Computed values

formula, case, theory, remark, final-state contribution to the Al 2p3/2 core-level shift relative to the substrate peak [eV]
(0001) surface of AlN with three fluorine atoms for every four outermost aluminum atoms, "surface Al atom (bonded to F and 3 N; 1.7 Å below the adsorbate-free surface's top heavy atom; one of 3 alike) beside reacted AlCl3 (split into AlCl2 (on Al and F) and Cl (on Al)), adsorption density 1.00 nm⁻²", r2SCAN ΔSCF on r2SCAN+rVV10 geometries, "its lab check passed, but had no case like this; the slab has an unscreened polarization field; other products may be lower", 0.42